* CdZnTe2 (P3m1): DFT (PBEsol) lowest optical phonon at the zone centre (negative if imaginary) 30.46 cm⁻¹